Formula & Space group & Functional & Bulk modulus B$_0$ [GPa] \\
\hline
TaFeRhGa & F$\bar{4}$3m, cubic & DFT (r2SCAN) & 210 \\
Zn$_2$Fe$_3$RhO$_8$ & R$\bar{3}$m, rhombohedral & r2SCAN+U & 189 \\
CaZn2GaAl & Imm2 & DFT (r2SCAN) & 67 \\
BaPdZnSn2 & P4/nmm & DFT (r2SCAN) & 62 \\